r2SCAN+rVV10 run on bilayer of GaSe-type Ga2SSe (S-Ga-Ga-Se from the bottom) on GaS sliding from AbbA BccB to AbbA CaaC stacking, sites labeled bottom to top, uppercase for anions and lowercase for cations, strained to the same lattice parameter (remark: not checked against measurements) finished: interlayer binding energy (in AbbA BccB stacking) = 15.18 meV/Å², sliding barrier (out of AbbA BccB stacking) = 14.27 meV per unit cell, sliding barrier per area (out of AbbA BccB stacking) = 1.259 meV/Å², sliding barrier (out of AbbA CaaC stacking) = 14.09 meV per unit cell
rev-vdW-DF2 run on single MoS2 sheet placed on a single polar sheet of CuBiP2S6, 2×2/1×1 stacking, polar layer strained to match, polarization pointing toward MoS2 on its Cu side (remark: not checked against measurements; this method probably binds layers somewhat too strongly) finished: interlayer binding energy = 18.04 meV/Å²